{"compound": "OH-terminated amorphous SiO2 (4.1 OH nm⁻²)", "system": "band of the bend of OH bonded to Si (the higher in wavenumber of 2 such; one mode per cell) at the reacting site after the step O-SiHCl2* + H2O → O-SiHCl(OH)* + HCl (earlier: SiHCl3 binds at O-H and loses Cl as HCl), supercell cross-section 1.5 nm²", "method": "DFT-PBEsol", "remark": "not checked against measurements; one small patch, and a learned potential made the glass; the product may have lower forms; rough, from few k-points", "integrated IR absorption intensity per cell, summed over both in-plane polarisations [km/mol]": 30}
{"compound": "β-ZrF4(-111)", "system": "reaction Zr* + 4 F* + 3 Al(CH3)3(g) → Zr vacancy + ZrF(CH3)3(g) + 3 AlF(CH3)2(g) at a top Zr atom (originally bonded to 6 F), 1.80 nm² cell", "method": "ωB97M-V//r2SCAN+rVV10", "remark": "r2SCAN+rVV10 missed its lab check on which materials etch", "net reaction energy per atom removed [eV]": 3.68}
{"compound": "the reaction PH3* → PH2* + H* on Mo/N-terminated β-Mo2N(001)", "method": "harmonic transition-state theory on optB88-vdW//rev-vdW-DF2", "remark": "the same calculation in rev-vdW-DF2 missed its lab check on barriers; the saddle is mainly another motion than the bond's breaking", "lg(k_fwd/s⁻¹) at 200 °C": 10.7, "lg(k_fwd/s⁻¹) at 300 °C": 10.9, "lg(k_fwd/s⁻¹) at 400 °C": 11.0, "log10(k_rev/s⁻¹) at 300 °C, per site at unit coverages": 3.6, "log10 of the reaction probability per gas-surface collision at 300 °C": 0.0}
{"compound": "Si2H6* dissociation into SiH3SiH2* and H* on the Si-terminated (112) surface of tetragonal MoSi2 with 19.4 preadsorbed Mo atoms per nm²", "system": "cell cross-section 1.24 nm^2", "method": "r2SCAN+rVV10//rev-vdW-DF2", "remark": "the same calculation in rev-vdW-DF2 missed its lab check on clean surfaces' barriers; the surface itself rearranges; the layer rearranges into a lower form than its reference; only an estimate, as no saddle converged", "apparent activation energy relative to the gas-phase reactant [eV]": -3.48}
{"compound": "the aqueous oxidation of the Si-H bond of Si(OH)2F-H by peracetic acid", "system": "3 further explicit waters, etchant at 1 mol/L, multistep oxidation", "method": "B3LYP-D4/C-PCM", "remark": "this method missed its lab check", "Gibbs free energy at 25 °C of the upper point relative to the lower point (points taken from the ωB97M-V barrier) [kJ mol⁻¹]": 66.6}
{"compound": "reaction TiCl4(NH3)(g) + e⁻ → TiCl3(NH3)⁺(g) + Cl⁻(g) + e⁻", "method": "ωB97M-V//ωB97X-D3(BJ)", "remark": "not checked against measurements", "thermochemical threshold at 0 K [eV]": 7.01}
{"compound": "amorphous In-Ga-Zn-O (In:Ga:Zn = 1:3:2)", "system": "O atom (neighbours Ga at 1.83 Å (which has 4 O), Ga at 1.87 Å (5 O), Ga at 1.96 Å (5 O)), sample 1, generated by quenching, no defect introduced", "method": "HSE06 ΔSCF on r2SCAN geometries", "remark": "not checked against measurements; a learned potential made the glass", "O 1s binding energy relative to the average for oxygen in the defect-free film [eV]": -0.08}
{"compound": "low-density amorphous structure of InGaZnO4 at 5.53 grams per cubic centimetre", "system": "O atom (bonded to 1 In and 2 Ga; 3.95 Å from the defect) at interstitial H (charge -1; as a hydroxyl; nearest metals Ga at 2.4 Å, Zn at 2.5 Å, Zn at 2.5 Å, Zn at 2.9 Å and Ga at 3.1 Å)", "method": "LAK on r2SCAN geometries", "remark": "such values missed their lab check; a learned potential made the glass; it may ionize in a larger cell; metals trap two of the electrons, and in HSE06 such forms are almost never as stable as charge +1; includes a lasting rearrangement of the glass", "¹⁷O quadrupole coupling constant (C_Q) [MHz]": 3.72}
{"compound": "gas-phase Cr(CO)6 fragmentation yielding Cr(CO)5 and CO", "method": "ωB97M-V//ωB97X-D3(BJ)", "remark": "not checked against measurements", "ΔE_diss(0 K) [eV]": 1.64}
{"compound": "a-TiO2 with a surface OH coverage of 4.1 per nm²", "system": "H2 adsorbed on a full inhibitor layer of bis(dimethylamino)dimethylsilane (bound by SiMe2(NMe2)2 + H* → SiC4H12N* + C2H7N; 2.0 per nm²), simulation cell cross-section 1.46 nm²", "method": "r2SCAN+rVV10", "remark": "one patch of a glass that a learned potential made", "shift in the slab cell's dipole moment caused by adsorption (positive end towards vacuum counted as positive) [e Å]": 0.01, "ZPE correction to E_ads [eV]": 0.08, "entropy of adsorption in the harmonic approximation at 250 °C and 1 bar [J/(mol K)]": -89}
{"compound": "organosilicate glass (SiCOH) with CH2 as a quarter of its bridges (modelled as Si32C16O48H32)", "system": "reaction Si-C + HF → Si-F + H-C of one molecule with one Si-C bond, at one 1.87 Å bond picked for a low product, with the attacked Si bonded to 2 O and 2 C, and the leaving C to 2 H and 2 Si at angles of 107°, 111° and 116° to the bond, with the molecule beside it, before it reacts", "method": "r2SCAN+rVV10", "remark": "the glass is a bond-switching model", "interatomic distance from the attacked Si center to the leaving-group C [Å]": 1.87, "Si(attacked)–F(molecule) distance [Å]": 4.02, "distance of the transferred hydrogen atom from the molecule's fluorine atom [Å]": 0.96, "leaving C–transferred H separation [Å]": 4.65}
{"compound": "C36 NbZn2", "method": "rev-vdW-DF2", "maximum phonon frequency without LO-TO splitting [cm⁻¹]": 317, "zero-point vibrational energy [eV atom⁻¹]": 0.031, "vibrational contribution to the molar entropy at 298 K, per mole of formula units [J/(mol K)]": 96.6}
{"compound": "t-ZrO2", "system": "manganese dopant on a zirconium site (MnZr), under the most favourable growth conditions for the dopant, Δμ_Mn = -2.88 eV and Δμ_Zr = -7.84 eV relative to the elemental phases", "method": "r2SCAN with HSE06 band edges", "remark": "not checked against measurements", "E_f(q = +3, EF = E_VBM) [eV]": -1.51, "E_f(q = +2, EF = E_VBM) [eV]": -0.73, "E_f(q = +1, EF = E_VBM) [eV]": 0.16, "E_f(q = 0, EF = E_VBM) [eV]": 1.45, "E_f(q = -1, EF = E_VBM) [eV]": 4.01, "E_f(q = -2, EF = E_VBM) [eV]": 6.98}
{"compound": "Me2AlCl on Si(111) whose top Si atoms each carry one H", "system": "molecular adsorption, coverage 0.87 nm⁻²", "method": "ωB97M-V//r2SCAN+rVV10", "remark": "not checked against measurements; counts from the monomer, though the vapour can be largely dimers", "energy of adsorption, negative when adsorption is favorable [eV]": -0.48}
{"compound": "single Cu atom adsorbed on the Co(0001) surface at 1/4 ML I coverage", "method": "RPBE", "remark": "the same calculation in r2SCAN+rVV10 missed its lab check on metal adatoms; the added element's arrangement is assumed", "adsorption energy relative to the free atom (negative = bound) [eV]": -2.474}
{"compound": "Sn_Ga with an additional F near the a-SiO2/a-InGaZnO4 interface, model 2", "system": "3.9 Å into the a-InGaZnO4 from interface 1", "method": "DFT-HSE06", "remark": "one site in one model; not checked against measurements", "energy gain on capture of a free F atom (positive if bound), Fermi level at the a-InGaZnO4 valence band maximum [eV]": 0.64, "Eb(F) at EF = midgap of a-InGaZnO4 (vs. free F atom, Eb > 0 means bound) [eV]": 1.95, "energy gain on capture of a free F atom (positive if bound), Fermi level at the a-InGaZnO4 conduction band minimum [eV]": 3.26}
{"compound": "amorphous In-Ga-Zn oxide (In:Ga:Zn = 1:2:1)", "system": "O atom (bonded to 1 In and 2 Ga; to 1 In and 3 Ga without the defect; 2.98 Å from the defect) at an O vacancy holding one H (charge -1; as H on metal; the missing O was bonded to 1 In and 2 Ga; nearest metals In at 1.6 Å, Ga at 1.7 Å, Ga at 2.0 Å, Zn at 3.4 Å and In at 3.8 Å)", "method": "DFT-r2SCAN", "remark": "such values missed their lab check; a learned potential made the glass; metals trap two of the electrons, and in HSE06 such forms are almost never as stable as charge +1", "¹⁷O quadrupole coupling constant (C_Q) [MHz]": 4.80, "asymmetry parameter of the nuclear quadrupole interaction": 0.87}
{"compound": "CsCl-type LiAg", "system": "cell and coordinates from the r²SCAN meta-GGA", "method": "LAK", "ρ₀λ product (constant mean free path approximation) [×10⁻¹⁶ Ω m²]": 9.52}
{"compound": "CH3Br adsorbed on Mo(110)", "method": "optB88-vdW//rev-vdW-DF2", "remark": "the same calculation in rev-vdW-DF2 missed its lab check on binding energies", "adsorption free energy in the harmonic approximation at 200 °C and 10 Pa [eV]": 0.18, "adsorption free energy in the harmonic approximation at 300 °C and 10 Pa [eV]": 0.40, "adsorption free energy in the harmonic approximation at 400 °C and 10 Pa [eV]": 0.62}
{"compound": "gas-phase conversion of Ir(acac) to IrH2(acac) by oxidative addition of H2", "system": "acac: acetylacetonate", "method": "ωB97M-V//ωB97X-D3(BJ)", "remark": "this method missed its lab check on transition metals' reaction enthalpies", "enthalpy of reaction at 298 K [kJ mol⁻¹]": -193.3, "Gibbs free energy change for the reaction at 100 °C and 1 bar [kJ mol⁻¹]": -153.2, "Gibbs free energy change for the reaction at 200 °C and 1 bar [kJ mol⁻¹]": -142.1, "Gibbs free energy change for the reaction at 300 °C and 1 bar [kJ mol⁻¹]": -130.9, "Gibbs free energy change for the reaction at 400 °C and 1 bar [kJ mol⁻¹]": -119.7}
{"compound": "surface-hydroxylated (0001) α-Al2O3 (areal density of bridging OH = 15.3 nm⁻²)", "system": "O atom (bonded to C and Sn; accepting an H bond from O; one of 4 alike) of intact adsorbed Sn(OMe)4, adsorbed at an areal density of 0.73/nm²", "method": "r2SCAN ΔSCF on r2SCAN+rVV10 geometries", "remark": "not checked against measurements", "core-level O 1s binding-energy shift (relative to O bonded to C and Sn in gaseous Sn(OMe)4) [eV]": -1.68, "initial-state part of the O 1s shift (relative to O bonded to C and Sn in gaseous Sn(OMe)4) [eV]": -0.77, "final-state (screening) part of the O 1s shift (relative to O bonded to C and Sn in gaseous Sn(OMe)4) [eV]": -0.91}
{"compound": "gas-phase reaction InMe2(OiPr) + NH3 → InMe(NH2)(OiPr) + CH4", "method": "transition-state theory on r2SCAN-D4//PBE0-D3(BJ)", "remark": "not checked against measurements; the barrier from the reactants' complex may be much higher", "log10(k_obs/s⁻¹) under pseudo-first-order conditions, 100 Pa co-reactant, 200 °C": -5.9, "log10(k_obs/s⁻¹) under pseudo-first-order conditions, 100 Pa co-reactant, 300 °C": -4.5, "log10(k_obs/s⁻¹) under pseudo-first-order conditions, 100 Pa co-reactant, 400 °C": -3.5}
{"compound": "gas-phase dissociative electron attachment e⁻ + Nb(NtBu)H2 → NbH2⁻ + NtBu", "method": "B2GP-PLYP-D3(BJ)//ωB97X-D3(BJ)", "remark": "not checked against measurements", "thermochemical threshold at 0 K [eV]": 5.18}
{"compound": "β-Si3N4(0001) slab terminated by 6.0 NH2 and 6.0 NH per square nanometer of surface", "system": "C atom (in C2F3O2, which has no bond to the surface; bonded to 2 O and C) of reacted CF3COOH (split into C2F3O2 (with no bond to the surface) and H (on N)), adsorbed at an areal density of 0.67/nm²", "method": "PBEsol ΔSCF on r2SCAN+rVV10 geometries", "remark": "not checked against measurements; other products may be lower; less sure, as electrons probably drifted into a level that the hole pulls down", "BE(C 1s) − BE(C 1s, C bonded to 2 O and C in CF3COOH gas) [eV]": -4.01}